We ran r2SCAN meta-GGA on SrAu4In5 [#12] and found that its ε′(633 nm) is -12 and its imaginary relative permittivity (2nk) at 633 nm is 22.
We ran r2SCAN meta-GGA on Nb2W5Mo5 [#12] and found that its ε′(633 nm) is -1.1 and its imaginary relative permittivity (2nk) at 633 nm is 27.
We ran r2SCAN meta-GGA on Pd3Cu3Al2 [#47] and found that its ε′(633 nm) is -8.9 and its imaginary relative permittivity (2nk) at 633 nm is 17.
When IrPd3 [#139] is calculated with r2SCAN meta-GGA, the ε′(633 nm) is -26 and the imaginary relative permittivity (2nk) at 633 nm is 28.
We ran r2SCAN meta-GGA on AgAu4Zn15 [#123] and found that its ε′(633 nm) is -29 and its imaginary relative permittivity (2nk) at 633 nm is 16.
When ScIrSi3 [#107] is calculated with r2SCAN meta-GGA, the ε′(633 nm) is 1.9 and the imaginary relative permittivity (2nk) at 633 nm is 31.
We ran r2SCAN meta-GGA on AuGa [Pnma] and found that its ε′(633 nm) is -22 and its imaginary relative permittivity (2nk) at 633 nm is 35.
When Sc5Ru4Sn [#123] is calculated with r2SCAN meta-GGA, the ε′(633 nm) is 2.6 and the imaginary relative permittivity (2nk) at 633 nm is 16.
When MnPd2Ag [I4/mmm] is calculated with r2SCAN meta-GGA, the ε′(633 nm) is -1.5 and the imaginary relative permittivity (2nk) at 633 nm is 29.
When CrFe4Pd [#216] is calculated with r2SCAN meta-GGA, the ε′(633 nm) is -2.3 and the imaginary relative permittivity (2nk) at 633 nm is 22.
We ran r2SCAN meta-GGA on Ca2LaPd2 [P21/m] and found that its ε′(633 nm) is -3.9 and its imaginary relative permittivity (2nk) at 633 nm is 11.
We ran r2SCAN meta-GGA on CrB-type ThIr and found that its ε′(633 nm) is 5.7 and its imaginary relative permittivity (2nk) at 633 nm is 26.
When LaHf2N3 [#164] is calculated with r2SCAN meta-GGA, the ε′(633 nm) is -6.9 and the imaginary relative permittivity (2nk) at 633 nm is 3.9.
When Ba2AgIn4Ga3 [#115] is calculated with r2SCAN meta-GGA, the ε′(633 nm) is -5.5 and the imaginary relative permittivity (2nk) at 633 nm is 24.
When LaZn9In2 [#166] is calculated with r2SCAN meta-GGA, the ε′(633 nm) is -24 and the imaginary relative permittivity (2nk) at 633 nm is 32.
We ran r2SCAN meta-GGA on AcNi3Cu2 [#191] and found that its ε′(633 nm) is -1.4 and its imaginary relative permittivity (2nk) at 633 nm is 21.